amorphous InGaZnO4 of low density (5.53 g/cm³), O atom (bonded to 2 In and 1 Zn; 3.66 Å from the defect) at an O vacancy (charge +2; the missing O was bonded to 1 Ga and 3 Zn; nearest metals Ga at 2.3 Å, Zn at 2.6 Å, Zn at 3.1 Å, Zn at 3.5 Å and Ga at 3.6 Å) by LAK on r2SCAN geometries (remark: such values missed their lab check; a learned potential made the glass) → ¹⁷O C_Q 2.85 MHz
the second transition state in the aqueous cleavage of the Si-O bond of Si(OH)-O at a corner of the prism Si6O9, on the edge between its two triangles, whose other corners bear H (a cluster model of SiO2) by HF with H3O⁺, 3 further explicit waters, etchant at 1 mol/L, its parts already together, associative path; at this point: Si-O breaks and H transfer by ωB97M-V/SMD//B3LYP-D4 → WBI(Si–O_leaving) 0.38, net atomic charge of the silicon centre from intrinsic atomic orbitals 1.92 e, IAO charge on the leaving O -0.90 e